Computed values

| Formula | Space group | Method | Result |
|---|---|---|---|
| Sr2HfPd3Sb4 | P-4m2, tetragonal | r2SCAN | E_f -0.82 eV atom⁻¹ |
| RbCu2SbBr6 | R-3, rhombohedral | r2SCAN+rVV10 | ab-plane hole mass 12 mₑ |
| Ni14GaAs | P4/mmm, tetragonal | r2SCAN | Drude plasma frequency 3.66 eV; r.m.s. Fermi speed 2.17 ×10⁵ m/s; product of resistivity and mean free path 10.9 ×10⁻¹⁶ Ω m²; ωp,min 3.36 eV; largest principal value of ωp 3.80 eV; resistivity–mean free path product along the best axis 10.5 ×10⁻¹⁶ Ω m² |
| La3AgGeTe7 | P63 | r2SCAN+rVV10 | pressure derivative of the band gap -61.9 meV/GPa; calculated slope of Eg versus the natural logarithm of volume 2.85 eV; calculated aV (lowest direct gap) 1.81 eV; bulk modulus 46.1 GPa |
| Rb6I2BrCl2 | C2/m, monoclinic | r2SCAN+rVV10 | total spin moment (SOC included) 0.96 μB per formula unit |
| Sc2Pd3Cu3 | Pmmm, orthorhombic | r2SCAN | volume-normalised absorption cross-section of a small spherical particle in water over 400–700 nm 13 μm²/μm³; volume-normalised absorption cross-section of a small spherical particle in water over 700–1350 nm 5.1 μm²/μm³ |
| C22H24N2O6S | P1, triclinic | r2SCAN+rVV10 | C44 7.3 GPa; C55 6.3 GPa; C66 4.3 GPa; C14 -1.0 GPa; C15 0.9 GPa; C16 -0.2 GPa |
| Ni3Pt | Imm2, orthorhombic | r2SCAN | volume-normalised absorption cross-section of a small spherical particle in water over 400–700 nm 14 μm²/μm³; volume-normalised absorption cross-section of a small spherical particle in water over 700–1350 nm 3.3 μm²/μm³ |
| Zr2Fe2Ga | P4/mbm, tetragonal | r2SCAN | saturation magnetization 0.45 T; spin polarization at EF -12 % |
| VW2Se4S2 | P3m1, trigonal | r2SCAN+rVV10 | V 3d contribution to N(EF) in states per eV per V atom 0.40; W 5d contribution to N(EF) in states per eV per W atom 0.18; Se 4p contribution to N(EF) in states per eV per Se atom 0.033; S 3p contribution to N(EF) in states per eV per S atom 0.028 |
| K2BiCu3F12 | R-3m | r2SCAN | calculated band gap with SOC 0.00 eV |
| Tl2CdUBr8 | P2/m | HSE06 | largest unsigned sphere-projected magnetic moment among uranium sites 1.94 μB |